Calculated properties

| Crystal | System | Functional | Remark | Result |
|---|---|---|---|---|
| hydroxyl-covered α-Al2O3(1-102) bearing 4.1 bridging and 4.1 terminal OH per nm² | surface Al atom (bonded to 6 O; 3.1 Å below the surface's top heavy atom; one of 10 alike) | PBEsol ΔSCF on r²SCAN+rVV10 geometries | - | core-level Al 2p3/2 binding-energy shift (relative to the substrate's own line) 0.04 eV |
| non-crystalline In–Ga–Zn oxide with [In]:[Ga]:[Zn] = 2:1:2 | O atom (bonded to 1 Ga and 3 Zn at 1.91 to 2.05 Å), quenched structure 2, no defects | LAK on r²SCAN geometries | such values missed their lab check; a learned potential made the glass | quadrupole coupling C_Q of ¹⁷O -1.32 MHz |
| gaseous CHClBr2 | name: dibromochloromethane | binary-encounter-Bethe (BEB) theory on Hartree-Fock orbitals with an ωB97M-V threshold | not checked against measurements | electron-impact ionization rate coefficient (Maxwellian electrons, kT = 2 eV) 2.8e-16 m³/s; electron-impact ionization rate coefficient (Maxwellian electrons, kT = 3 eV) 2.6e-15 m³/s; electron-impact ionization rate coefficient (Maxwellian electrons, kT = 5 eV) 1.8e-14 m³/s; electron-impact ionization rate coefficient (Maxwellian electrons, kT = 10 eV) 9.3e-14 m³/s |
| polar orthorhombic (Pca21) HfO2 with Zr on 75% of the cation sites, with the dopants filling adjacent cation planes in turn, normal to the polar phase's a axis | stress-free, Zr24Hf8O64 cell | r²SCAN+rVV10 | - | density 7.149 g/cm³; effective polar phonon frequency 309 cm-1 |